Computed values

We ran DFT-PBEsol on W6BaO18 in P6mm, No. 183 and found that its volume is 14.5 Å³/atom. When InBNAs in P-6m2, No. 187 is calculated with PET-OMat-S+D3(BJ) (machine-learned potential) (remark: without LO-TO splitting), the highest zone-center phonon is 693 cm-1.